Calculated properties

Y3PN5 in I4/mcm / r²SCAN / mean Bader charge (Y) 2.06 e / mean Bader charge (P) 3.55 e / mean Bader charge (N) -1.95 e
NbNiGe2 in P4/nmm / r²SCAN / mean Bader charge (Nb) 1.11 e / mean Bader charge (Ni) -0.21 e / mean Bader charge (Ge) -0.45 e
HfNb2Pd in P4mm / r²SCAN / mean Bader charge (Hf) 1.10 e / mean Bader charge (Nb) 0.11 e / mean Bader charge (Pd) -1.32 e
YCo4Sb2 in P42/mnm / r²SCAN / mean Bader charge (Y) 1.67 e / mean Bader charge (Co) -0.04 e / mean Bader charge (Sb) -0.76 e
CeNi9Si4 in I4/mcm / r²SCAN / mean Bader charge (Ce) 1.63 e / mean Bader charge (Ni) -0.32 e / mean Bader charge (Si) 0.31 e
ordered CuTe0.25S0.75 in Pmn21 / r²SCAN / mean Bader charge (Cu) 0.54 e / mean Bader charge (Te) -0.05 e / mean Bader charge (S) -0.71 e
ordered K0.625Na0.375Cl in R-3m / r2SCAN+rVV10 / mean Bader charge (K) 0.84 e / mean Bader charge (Na) 0.89 e / mean Bader charge (Cl) -0.86 e
Cr3FeAs4 in P2/m / r²SCAN / mean Bader charge (Cr) 0.97 e / mean Bader charge (Fe) 0.68 e / mean Bader charge (As) -0.90 e
Hf2ZrIn in P4/mmm / r²SCAN / mean Bader charge (Hf) 0.37 e / mean Bader charge (Zr) 0.61 e / mean Bader charge (In) -1.34 e
Li2SrTa2O7 in I4/mmm / r²SCAN / mean Bader charge (Li) 0.91 e / mean Bader charge (Sr) 1.64 e / mean Bader charge (Ta) 3.03 e / mean Bader charge (O) -1.36 e
La4O3Br4 in Pmm2 / r²SCAN / mean Bader charge (La) 1.83 e / mean Bader charge (O) -1.35 e / mean Bader charge (Br) -0.77 e
CaPtZn2Si in Imm2 / r²SCAN / mean Bader charge (Ca) 1.42 e / mean Bader charge (Pt) -1.50 e / mean Bader charge (Zn) 0.00 e / mean Bader charge (Si) 0.09 e